Q: What does r2SCAN meta-GGA give for Dy14MgZrSe6S18 (space group C2)?
A: The heat of formation is -2.23 eV/atom.

Q: What does r2SCAN+rVV10 give for the (100) facet of Ag2HfTiO2(AsO4)2 (space group Pna2_1)?
A: The surface energy σ is 0.87 J/m^2.

Q: What does r2SCAN meta-GGA give for Al5SiO2N5 (space group P63mc)?
A: The net magnetization is 0.00 μB per atom.

Task: estimate the r2SCAN meta-GGA result for NaAl4W3Re4O27 (space group Pmc21).
Answer: modulus of rigidity 78 GPa and Young's modulus (Y) 192 GPa